Simulation summary

We ran r2SCAN on a Zn atom (bonded to 4 O; 2.54 Å from the defect) at interstitial H (charge +1; as a hydroxyl; nearest metals Ga at 2.3 Å, Zn at 2.4 Å, Zn at 2.5 Å, Ga at 2.6 Å and Zn at 3.2 Å) in melt-quenched amorphous InGaZnO4 (quench rate 3 K/ps) (remark: such values missed their lab check; a learned potential made the glass) and found that its ⁶⁷Zn NQCC (C_Q) is 28.7 MHz and its asymmetry parameter of the nuclear quadrupole interaction is 0.56.